DFT results

| formula | symmetry | system | theory | remark | result | experiment |
|---|---|---|---|---|---|---|
| Ca2ScO3 | #71 | - | PBEsol | - | lowest optical phonon at the zone centre (negative if imaginary) 204.3 cm⁻¹; electron-phonon coupling constant λ 0.349; electrons' mean free path at 300 K 7.381 nm | - |
| AlTe | #225 | -1.5% uniaxial strain along [001] | PET-OMAD-S (machine-learned potential) | - | lowest optical phonon at the zone centre (negative if imaginary) 150.3 cm⁻¹ | - |
| AuMg3Zn2 | #38 | - | LDA | - | lowest optical phonon at the zone centre (negative if imaginary) 89.28 cm⁻¹ | - |
| Mg2Cd4S3Se3 | #156 | +1% biaxial strain in the (0001) plane | r2SCAN | - | lowest optical phonon at the zone centre (negative if imaginary) 25.10 cm⁻¹; mean electronic relative permittivity 5.181; long-wavelength refractive index (mean over directions) 2.276 | - |
| VPt3 | Pm-3m | +1% uniaxial strain along [111] | PBEsol | - | lowest optical phonon at the zone centre (negative if imaginary) 109.8 cm⁻¹ | - |
| Ti4AlGeN2 | #187 | - | PBEsol | - | lowest optical phonon at the zone centre (negative if imaginary) 108.6 cm⁻¹; resistivity from phonons at 300 K (in the basal plane) 15.57 μΩ cm; resistivity from phonons at 300 K (along c) 40.23 μΩ cm; electron-phonon coupling constant λ 0.283; electrons' mean free path at 300 K 7.471 nm | - |
| SrGeV2O8 | #147 | - | PET-OMat-S (machine-learned potential) | - | lowest optical phonon at the zone centre (negative if imaginary) -32.26 cm⁻¹ | - |
| Y5Ag | #123 | - | SevenNet-0 (machine-learned potential) | - | lowest optical phonon at the zone centre (negative if imaginary) 33.27 cm⁻¹ | - |
| CdZn5S6 | #115 | - | r2SCAN | - | lowest optical phonon at the zone centre (negative if imaginary) 47.35 cm⁻¹; mean lattice thermal conductivity at 300 K 13.91 W/(m K); lattice thermal conductivity across the c axis at 300 K 15.71 W/(m K); lattice thermal conductivity along the c axis at 300 K 10.32 W/(m K); mean lattice thermal conductivity at 300 K with a single isotope of each element 14.78 W/(m K) | - |
| W2GaC | R3m | - | r2SCAN | - | lowest optical phonon at the zone centre (negative if imaginary) 87.32 cm⁻¹ | - |
| TaRuO4 | #65 | - | r2SCAN | doubtful | lowest optical phonon at the zone centre (negative if imaginary) 53.64 cm⁻¹ | - |
| Cs3ReO4 | I-42m | - | LDA | - | lowest optical phonon at the zone centre (negative if imaginary) 53.46 cm⁻¹; mean electronic relative permittivity 3.757; long-wavelength refractive index (mean over directions) 1.938; birefringence (extraordinary less ordinary index) -0.036 | - |
| Rb2Zn2OSe2 | #12 | -2% uniaxial strain along [100] | PBEsol | - | lowest optical phonon at the zone centre (negative if imaginary) 68.55 cm⁻¹; mean electronic relative permittivity 4.918; long-wavelength refractive index (mean over directions) 2.218 | - |
| Pb3O4 | #55 | +3% uniaxial strain along [010] | r2SCAN | - | lowest optical phonon at the zone centre (negative if imaginary) 30.63 cm⁻¹; mean electronic relative permittivity 5.850; long-wavelength refractive index (mean over directions) 2.419 | unstrained Pb3O4 (P42/mbc): refractive index = 2.4 (pigment, visible light) |
| GePb2Te3 | #164 | - | r2SCAN | - | lowest optical phonon at the zone centre (negative if imaginary) -54.36 cm⁻¹ | - |
| Ga2Al2As3Sb | Cmm2 | - | HSE06 | - | lowest optical phonon at the zone centre (negative if imaginary) 72.61 cm⁻¹ | - |